{"compound": "unmodified copper (100)", "system": "ordered monolayer of the thiol C10H5F17S (R-SH → RS* + ½ H2, R = 1H,1H,2H,2H-perfluorodecyl), 2.63 molecules per square nanometre, with 1 in the computational cell", "method": "r2SCAN+rVV10 on rev-vdW-DF2 geometries", "remark": "not checked against measurements", "work function Φ of the uncoated substrate [eV]": 4.66}